DFT results

Zn2SnO4 (P4122) with Ce at 3.1×10²¹ cm⁻³ on 12.5% of Zn sites, periodic supercell, dopant charge state q = 0, site next to 4 O, undoped r2SCAN cell parameters, SOC not included / TASK on r2SCAN geometries (remark: not checked against measurements) / shift on doping of the fourth-lowest level into which the valence band edge splits (minority spin) -0.055 eV / spectral weight of the fourth-lowest level into which the valence band edge splits (minority spin) 11 % / shift on doping of the fifth-lowest level into which the valence band edge splits (minority spin) 0.015 eV / spectral weight of the fifth-lowest level into which the valence band edge splits (minority spin) 40 %